Computed values

In2AlPAs2 (Cm, monoclinic), (010) slab, t_film = 4.2 Å | GGA-PBE | mean distance to the nearest neighbour 2.441 Å | distance between the film's outermost nuclei 2.805 Å | shortest distance between two atoms 2.344 Å
InGaAlAs3 (P3m1, trigonal) | MACE-MPA-0+D3(BJ) (machine-learned potential) (remark: without LO-TO splitting) | highest zone-center phonon 347 cm-1
CdZnS2 (P3m1, trigonal), neutral point defect Va_{Zn}, periodic cell with 36 atoms | GGA-PBEsol (remark: doubtful: the moment doesn't fit the electron count, so bands are partly filled on this k-mesh) | calculated widest gap near the Fermi level 1.454 eV | calculated gap between filled and empty levels 0.000 eV
Fe2Co3Ni3 (P-4m2, tetragonal) | PET-OMat-S (machine-learned potential) | shear modulus (Hill average) 87.05 GPa | Young's modulus (Hill average) 224.0 GPa | elastic constant C11 235.6 GPa | elastic constant C12 135.6 GPa | elastic constant C13 149.3 GPa | elastic constant C33 237.7 GPa
Al4P2AsSb (R3m, rhombohedral), neutral point defect P_{Al} (next to 1 As and 3 Sb), periodic cell with 32 atoms | r²SCAN | mean outward shift of the defect site's first shell of neighbours 0.084 Å | largest shift of a host atom 0.171 Å
alpha-MgH2 | GGA-PBEsol | lattice constant a 4.476 Å | lattice constant c 3.008 Å | density 1.450 g/cm³ | mean distance to the nearest neighbour 1.927 Å | shortest distance between two atoms 1.927 Å [experiment: a = 4.503, c = 3.012 Å (α, rutile type), density = 1.45 g/cm³ (tetragonal, 298 K)]
Ga2AlAs3 (P3m1, trigonal), (11-20) slab, t_film = 8.0 Å | WC | ionization potential 5.0 eV
CoFe (Pm-3m, cubic), (110) slab, t_film = 7.9 Å | GGA-PBE | magnetic moment 2.2 μB/atom
MgZn2O3 (C2), (100) surface, 9.7 Å film | PET-OMAD-S (machine-learned potential) | surface energy 1.2 J/m2
WMoO6 (Pm, monoclinic), free-standing 2D crystal, layer number N = 1 | r²SCAN (remark: doubtful: it includes the strain energy of another functional's geometry) | formation energy -2.1 eV/atom
PtSeTe (P3m1), P substituting for Se, 16.7% P | r2SCAN+D3(BJ) | density of states within about 0.4 eV of the Fermi level 0.244 states/eV per atom
Ga2AlP2As (P3m1, trigonal) | GGA-PBE (remark: doubtful) | mean electronic relative permittivity 10.70
CsRbTiF6 (P3m1, trigonal) | PET-MAD-S 1.6+D3(BJ) (machine-learned potential) | shear modulus (Hill average) 17.43 GPa | Young's modulus (Hill average) 44.15 GPa | elastic constant C11 61.84 GPa | elastic constant C12 24.93 GPa | elastic constant C13 17.17 GPa | elastic constant C33 46.20 GPa
K3AuGe4 (Pmmn, orthorhombic), (100) slab, t_film = 9.9 Å | PET-OMAD-S (machine-learned potential) | surface energy 0.3 J/m2
1T-TiSe2 (P-3m1), sheet, 2 layers | r²SCAN | work function 5.5 eV
GeCrTe3, point defect Sb_{Ge} in a sheet, 1 in every 6 substituted | HSE03 | calculated gap between filled and empty levels 0.260 eV | net spin moment of the cell 17 μB | largest spin moment on one atom 3.332 μB